Si11 Sn1 [C222, #21] / DFT (r2SCAN) / volume 16 Å³/atom